First-principles data

According to SevenNet-l3i5 (machine-learned potential), tetragonal Al$_{2}$CoRh (space group P4/mmm) has a lowest optical phonon at the zone centre (negative if imaginary) of 131.9 cm⁻¹.

At the PET-MAD-S 1.6 (machine-learned potential) level, rhombohedral Cd$_{2}$PI (space group R3m) shows a lowest optical phonon at the zone centre (negative if imaginary) of 34.10 cm⁻¹.

According to PET-OMat-S (machine-learned potential), rhombohedral Zn$_{3}$CdMgS$_{5}$ (space group R3m) has a lowest optical phonon at the zone centre (negative if imaginary) of 38.03 cm⁻¹.

At the PBEsol level, orthorhombic NiCoFe$_{2}$ (space group Pmmm) shows a lowest optical phonon at the zone centre (negative if imaginary) of 135.7 cm⁻¹.

At the PBE level, hexagonal NbHfC$_{2}$ (space group P$\bar{6}$m2) shows a lowest optical phonon at the zone centre (negative if imaginary) of 150.2 cm⁻¹.

According to PBE, hexagonal WSiC$_{2}$ (space group P6$_{3}$mc) has a lowest optical phonon at the zone centre (negative if imaginary) of 51.98 cm⁻¹.

At the PBE level, orthorhombic Ga$_{2}$InSb$_{3}$ (space group Imm2) shows a lowest optical phonon at the zone centre (negative if imaginary) of 44.46 cm⁻¹.

At the PET-MAD-S 1.6 (machine-learned potential) level, orthorhombic Mo$_{5}$Nb (space group Cmmm) shows a lowest optical phonon at the zone centre (negative if imaginary) of 68.67 cm⁻¹.

At the PET-OMat-S (machine-learned potential) level, orthorhombic NiPd (space group Pmmn) shows a lowest optical phonon at the zone centre (negative if imaginary) of 114.5 cm⁻¹.

At the MACE-MPA-0 (machine-learned potential) level, trigonal ZnCuO$_{2}$ (space group P3m1) shows a lowest optical phonon at the zone centre (negative if imaginary) of 67.95 cm⁻¹.

At the PET-OMat-S+D3(BJ) (machine-learned potential) level, trigonal Zn$_{2}$HgTe$_{3}$ (space group P3m1) shows a lowest optical phonon at the zone centre (negative if imaginary) of 22.21 cm⁻¹.

At the EAM (force field) level, tetragonal CuAgCo$_{2}$ (space group P4mm) shows a lowest optical phonon at the zone centre (negative if imaginary) of 96.25 cm⁻¹.

According to PBE, ordered In0.5Ga0.25Al0.25Sb (space group Cm, #8) has a lowest optical phonon at the zone centre (negative if imaginary) of 34.53 cm⁻¹.

According to PET-OMat-S (machine-learned potential), MnFe2Ni3 (space group Pmmm) has a lowest optical phonon at the zone centre (negative if imaginary) of 92.87 cm⁻¹.

According to PBE, hexagonal NbTiN$_{2}$ (space group P$\bar{6}$m2) has a lowest optical phonon at the zone centre (negative if imaginary) of 190.6 cm⁻¹.

According to PBE, monoclinic Ga$_{8}$LaNa (space group C2/m) has a lowest optical phonon at the zone centre (negative if imaginary) of 33.92 cm⁻¹.